ZrO2(-111) (monoclinic, hydroxylated, bridging OH at 4.5 nm⁻²), surface Zr atom (bonded to 6 O; 1.4 Å below the adsorbate-free surface's top heavy atom) beside reacted SiMe3Cl (split into C3H9Si (on O) and Cl (on Zr)), coverage 0.75 × 10¹⁴ cm⁻² by HSE06 ΔSCF on r2SCAN+rVV10 geometries (remark: its lab check passed, but had no case like this; other products may be lower; less sure for a transition metal in a compound) → Zr 3d5/2 relative binding energy (substrate line set to zero) 0.40 eV